Simulation summary

Within HSE06 on r²SCAN+rVV10 geometries, the polar Pca2₁ phase of ZrO2 with 12.5 cat.% In and compensating vacancies on 3.12% of O sites (stress-free, single Zr28In4O62 special quasirandom structure, lowest-barrier path found without constraints for polarization reversal in 32 formula units) (remark: not checked against measurements) is found to have a ΔEsw (switching barrier) of 27.7 meV per formula unit.